Calculated properties

r2SCAN run on tetragonal Au₆Ag (#123) finished: calculated electronic band gap = 0.00 eV
PBEsol run on hexagonal CaNi₃Al₂ (#191) (remark: without LO-TO splitting) finished: highest phonon wavenumber at q = 0 (without LO–TO splitting) = 397 cm-1
PBEsol run on tetragonal Hf₂NbGa (#123) (remark: doubtful) finished: intraband plasma frequency ωp (E ∥ c) = 3.018 eV, out-of-plane (c-axis) ρλ product = 19.77 10⁻¹⁶ Ω m²
PET-OMAD-S (machine-learned potential) run on tetragonal AgCu₄ (#87) (remark: without LO-TO splitting) finished: highest phonon wavenumber at q = 0 (without LO–TO splitting) = 219 cm-1
TPSS run on rhombohedral Cu₄Ni₂Sn₃Sb₃ (#155) (remark: doubtful: it includes the strain energy of another functional's geometry) finished: E_form = -0.09 eV atom⁻¹
PBEsol run on ZrAlN2 (I41/amd) finished: E_form = -1.39 eV atom⁻¹
r2SCAN run on Ag2TeO4 (Fddd) (remark: doubtful: it relaxed to a cell whose proportions differ from the given one's by over 8%) finished: V/N = 15.4 Å³/atom
HSE06 run on orthorhombic ordered Al₀.₅In₀.₅P₀.₂₅As₀.₂₅Sb₀.₅ (#42), +1% uniaxial strain parallel to [100] finished: d_max from P to its first coordination shell = 2.586 angstrom, mean transverse normal strain = -0.254 %
PET-MAD-S 1.6+D3(BJ) (machine-learned potential) run on trigonal ordered Sn₁.₅Si₁.₅Pb (#156), +1% biaxial strain parallel to (101̄0) finished: V/N = 30.8 Å³/atom
HSE06 run on trigonal AlSiS₃ (#162) finished: E_form = -0.86 eV atom⁻¹
r2SCAN run on tetragonal Mg₂SiO₄ (#122), under 3 GPa finished: lowest optical phonon frequency at Γ (imaginary shown as negative) = 144.8 cm-1, orientationally averaged electronic relative permittivity εr,∞ = 2.679, orientationally averaged refractive index in the long-wavelength limit = 1.637, linear birefringence (e-ray index minus o-ray index) = -0.016 [lab value: Mg2SiO4 (forsterite, Pnma) at ambient pressure: size of the birefringence 0.035 (at 589 nm); Mg2SiO4 (olivine) at ambient pressure: refractive index 1.651 (at 589 nm, mean index)]
PBEsol run on rhombohedral SrSc₂HfO₆ (#146) finished: modulus of rigidity (Hill average) = 69.40 GPa, E_Hill = 180.8 GPa, elastic tensor component C11 = 281.9 GPa, elastic tensor component C12 = 133.6 GPa, elastic tensor component C13 = 90.92 GPa
r2SCAN+D3(BJ) run on trigonal RaSrPd₂O₆ (#156) finished: total (electronic + ionic) dielectric constant = 15.3
CAM-B3LYP run on δ-TaNO (remark: doubtful: it includes the strain energy of another functional's geometry) finished: energy relative to the P21/c phase = 25.16 meV per atom
PBEsol run on monoclinic ordered Ti₂In₀.₅Ga₀.₅ (#12) finished: lattice parameter a = 9.751 angstrom, unit-cell edge length b = 3.012 angstrom, lattice parameter c = 7.401 angstrom, theoretical density = 6.204 g/cm³, mean nearest-neighbor separation = 2.774 angstrom, conventional unit cell angle β = 112.2 degrees
LDA run on rhombohedral ordered CuAl₀.₅Ga₁.₅O₄ (#166) finished: calculated electronic band gap = 0.00 eV